With r2SCAN, we obtain for AlP (F-43m) with 6.25% of the P atoms replaced by C (1.5×10²¹ cm⁻³) (neutral dopant in a -43m configuration, repeated periodically, cell clamped at the dopant-free r2SCAN lattice) (remark: not checked against measurements) a mean nearest-neighbor distance of C of 2.015 Å, a displacement of C from the lattice site of 0.00 Å and a mean nearest-neighbor distance of the replaced atom in the undoped host of 2.372 Å.

Calculations on gaseous Sn(O)H (name: hydridooxotin) with G0W0@ωB97X-D3(BJ)//ωB97X-D3(BJ) (remark: not checked against measurements) yield a binding energy of occupied level 7 (counted from the highest, with levels of like energy grouped) of 13.4 eV, a binding energy of occupied level 8 (counted from the highest, with levels of like energy grouped) of 15.4 eV, a binding energy of occupied level 9 (counted from the highest, with levels of like energy grouped) of 15.8 eV, a binding energy of occupied level 10 (counted from the highest, with levels of like energy grouped) of 26.9 eV and a binding energy of occupied level 11 (counted from the highest, with levels of like energy grouped) of 29.1 eV.

Calculations on an O atom (bonded to 2 Ga and 1 Zn; 3.32 Å from the defect) at interstitial H (charge +1; as a hydroxyl; nearest metals Ga at 2.3 Å, Ga at 2.4 Å, Ga at 2.5 Å, Ga at 2.6 Å and Ga at 3.4 Å) in amorphous oxide of Ga and Zn in the atomic ratio 5:1 with HSE06 on r²SCAN geometries (remark: such values missed their lab check; a learned potential made the glass; includes a lasting rearrangement of the glass) yield a quadrupole coupling C_Q of ¹⁷O of 5.44 MHz.

With r2SCAN, we obtain for the Ti_Co defect in cobalt (Co) (Fm-3m) (108-atom host supercell) a Bader charge of Ti of 1.32 e, a shortest Ti-Co distance of 2.54 Å, a displacement of Ti off the lattice site of 0.00 Å, a coordination number of Ti of 12, a relaxation volume of 4.5 Å³ and an isotropic value of the elastic dipole tensor of 5.8 eV.

With transition-state theory with Eckart tunneling on r²SCAN-D4//ωB97X-D3(BJ), we obtain for the reaction of Ga(C2H5)(CH3O)2 with CH3OH to form Ga(CH3O)3 and C2H6 in the gas phase (remark: the same calculation in ωB97M-V missed its lab check on rates) a log10 of the rate constant in cm³ molecule⁻¹ s⁻¹ (100 °C, high-pressure limit) of -20.7, a log10 of the rate constant in cm³ molecule⁻¹ s⁻¹ (200 °C, high-pressure limit) of -19.5, a log10 of the rate constant in cm³ molecule⁻¹ s⁻¹ (300 °C, high-pressure limit) of -18.7 and a log10 of the rate constant in cm³ molecule⁻¹ s⁻¹ (400 °C, high-pressure limit) of -18.0.

Calculations on a Zn atom (with a share of the trapped electrons; neighbours O at 1.99, 2.03 and 2.18 Å; nearest metal In at 2.72 Å; 1.41 Å from the defect) at an O vacancy (charge 0; the missing O was bonded to 2 In and 2 Zn; nearest metals Zn at 1.4 Å, In at 1.8 Å, Zn at 2.3 Å, In at 3.1 Å and Zn at 3.2 Å) in amorphous oxide with a metal composition of In:Ga:Zn = 1:3:2 with LAK on r²SCAN geometries (remark: such values missed their lab check; a learned potential made the glass; the sign means little, as η is near 1) yield a quadrupole coupling C_Q of ⁶⁷Zn of -15.5 MHz and a field-gradient asymmetry η of 0.95.

Calculations on an O atom (bonded to 1 In, 1 Ga and 1 Zn; 3.71 Å from the defect) at interstitial H (charge -1; as a hydroxyl; nearest metals Ga at 2.5 Å, Ga at 2.7 Å, In at 2.7 Å, In at 2.7 Å and Zn at 2.8 Å) in amorphous oxide with a metal composition of In:Ga:Zn = 1:4:1 with r2SCAN (remark: not checked against measurements; a learned potential made the glass; metals trap two of the electrons, and in HSE06 such forms are almost never as stable as charge +1; includes a lasting rearrangement of the glass; without the cell's charged background, about 0.2 eV higher per unit of positive charge; with the core hole its sign may differ) yield an initial-state O 1s binding-energy shift (relative to its element's mean in the defect-free film) of -0.17 eV and an initial-state O 1s binding-energy shift (relative to the same atom without the defect) of -0.10 eV.

Calculations on the Ga_Zr defect in monoclinic zirconium dioxide (charge 0, spin 1/2, about C1 symmetry, nucleus: O with 1 Ga at 1.91 Å and 2 Zr at 2.03 to 2.15 Å, 2.74 Å from the atom with the most spin) with HSE06 (remark: a lower, rearranged state exists) yield a principal ¹⁷O hyperfine value (smallest in size) of -0.04 MHz, a principal ¹⁷O hyperfine value (middle in size) of 0.16 MHz, a principal ¹⁷O hyperfine value (largest in size) of -10.6 MHz and a core-polarization part of the isotropic ¹⁷O hyperfine coupling of 2.65 MHz.

Calculations on layered hexagonal (held flat) AlN with Li on 16.7% of the cation sites and P on 16.7% of the cation sites (stress-free, one quasi-random Al32Li8P8N48 cell) with r²SCAN+rVV10 (remark: not checked against measurements) yield a lattice constant a of 3.276 Å and a lattice constant c of 4.102 Å.

Calculations on the solute Si on the (111) surface of Al (Fm-3m) (unreconstructed, with the B step (close-packed, with a triangular microfacet), on the vicinal (332) surface with terraces 13.1 Å wide, one Si per 8.5 Å of step, with Si in place of a step-edge Al atom) with PBEsol yield a height above the unrelaxed step edge of -0.19 Å, an offset from the unrelaxed step edge towards the lower terrace of -0.28 Å and a shortest Si-Al distance of 2.60 Å.

With harmonic transition-state theory on optB88-vdW//rev-vdW-DF2, we obtain for the reaction NiCp2* → Ni(Cp)* + (Cp)* on Ni/Si-terminated NiSi(111) precovered with 1.3 (Cp) per nm² (lateral cell area: 1.54 nm²) (remark: the same calculation in rev-vdW-DF2 missed its lab check on clean surfaces' barriers; the saddle is mainly another motion than the bond's breaking; may be too fast, as any rise to the separated fragments isn't counted) a log10 of the forward rate constant in s⁻¹ (200 °C) of 4.8, a log10 of the forward rate constant in s⁻¹ (300 °C) of 6.4 and a log10 of the forward rate constant in s⁻¹ (400 °C) of 7.6.

With r2SCAN, we obtain for cleavage through a sheet of interstitial Li in the (10-10) plane of GaN (P63mc) (wurtzite structure, 1.51 Li per nm² or 1 per 4 primitive cells of the plane, neutral cell, cut between atomic planes 1.84 Å apart, with Ga and N outermost on both sides, with Li on the relaxed surface after cleaving) (remark: on a k-mesh that may miss the band edges) a calculated band gap of the slab (with its surface states) of 0.41 eV.

Calculations on Al(CH3)3I adsorbed on Al-terminated D023-ZrAl3(110) with rev-vdW-DF2 (remark: an adsorbate has partly split) yield a shortest bond from adsorbate I to surface Al of 2.84 Å, a longest Al-C bond length within the adsorbate of 2.00 Å and a Al-I bond length within the adsorbate of 3.07 Å.

With r²SCAN+rVV10, we obtain for the band of the antisymmetric C-H stretch of CH3 bonded to Si (6 modes per cell) at the reacting site after the step N-H* + SiMe3(NMe2) → N-SiMe3* + HNMe2 on β-Si3N4(10-10) with surface densities of 4.5 nm⁻² for NH2 and 4.5 nm⁻² for NH (A_cell = 1.3 nm²) (remark: such values missed their lab check in r2SCAN+rVV10; the product may have lower forms) a harmonic wavenumber of the band's lowest mode of 3078 cm-1, a harmonic wavenumber of the band's highest mode of 3110 cm-1, a harmonic wavenumber (as seen by a field normal to the surface) of 3090 cm-1 and a harmonic wavenumber (as seen by a field parallel to the surface) of 3098 cm-1.

With r2SCAN, we obtain for an In atom (bonded to 5 O; 2.70 Å from the defect) at interstitial H (charge +1; as a hydroxyl; nearest metals In at 2.6 Å, Ga at 2.7 Å, In at 2.7 Å, In at 2.8 Å and In at 2.8 Å) in amorphous oxide with a metal composition of In:Ga:Zn = 3:1:1 (remark: not checked against measurements; a learned potential made the glass; without the cell's charged background, about 0.2 eV higher per unit of positive charge; with the core hole its sign may differ) an initial-state In 1s binding-energy shift (relative to its element's mean in the defect-free film) of 0.35 eV and an initial-state In 1s binding-energy shift (relative to the same atom without the defect) of 0.13 eV.

With PBEsol, we obtain for the band of the bend of OH bonded to Ga and In (the higher in wavenumber of 2 such; one mode per cell) at the reacting site after the step O-SiH3* + H2O → O-SiH2(OH)* + H2 (earlier: SiH3(NiPr2) binds at O-H and loses NiPr2 as HNiPr2) on amorphous InGaZnO4 slab bearing 6.9 OH per square nanometer of surface (A_cell = 1.2 nm²) (remark: not checked against measurements; one small patch, and a learned potential made the glass; the product may have lower forms) an infrared intensity (per cell, field normal to the surface) of 4.6 km/mol.